TASK predicts that In_Hf point defect close to the interface of amorphous HfO$_{2}$ on amorphous InGaZnO$_{4}$ (at a depth of 1.5 Å in amorphous HfO$_{2}$ from interface 1, 6-fold coordinated by O) (remark: one site in one model; a metastable level in HSE06; includes a wider rearrangement of the stack; involves a charge at which the stack's own anions bond to each other; not converged with the cell's size; the same calculation in HSE06 missed its lab check) has a thermodynamic charge-state transition energy (+1/0) measured from the valence band top of amorphous InGaZnO$_{4}$ of 1.19 eV.

HISS gives a Ga vacancy decorated with 3 H near the a-Al$_{2}$O$_{3}$/a-InGaZnO$_{4}$ heterointerface (at a depth of 2.2 Å in amorphous InGaZnO$_{4}$ from interface 1) (remark: one site in one model; a metastable level in HSE06; the passivant doesn't stay bonded at the defect; the defect moves or rebonds away from this site; includes a wider rearrangement of the stack; its depth differs with its charge; the same calculation in HSE06 missed its lab check) a thermodynamic charge-state transition energy (+1/0) measured from the valence band top of amorphous InGaZnO$_{4}$ of 1.18 eV.

r2SCAN predicts that Zn on Si's site near the interface of amorphous SiO2 on amorphous InGaZnO4 (model 2) (5.7 Å into the amorphous SiO2 from interface 2, at a site bonded to 4 O) (remark: one site in one model; the same calculation in HSE06 missed its lab check) has a thermodynamic charge-state transition energy (-1/-2) measured from the valence band top of amorphous InGaZnO$_{4}$ of 1.51 eV.